Calculated properties

[r2SCAN+rVV10] Ba4 Se6 Zr1 [R-3c], at 300 K: cutoff frequency for 50% of the phonon heat transport = 36 1/cm, cutoff frequency for 90% of the phonon heat transport = 111 1/cm
[r2SCAN+rVV10] Cu1 O2 Rb5 Te1 [P4/mmm], at 300 K: cutoff frequency for 50% of the phonon heat transport = 27 1/cm, cutoff frequency for 90% of the phonon heat transport = 92 1/cm